Computed values

When a surface Ru atom (bonded to H and 9 Ru; level with the adsorbate-free surface's top heavy atom; one of 6 alike) beside reacted SiH3(NiPr2) (split into C6H14NSi (on Ru) and 3 × H (on Ru)) on clean Ru(0001) (surface concentration Γ = 0.99 nm⁻²) is calculated with r2SCAN+rVV10 (remark: other products may be lower), the bond length Ru-H is 1.86 Å, the shortest bond length Ru-Ru is 2.58 Å and the longest bond length Ru-Ru is 2.74 Å.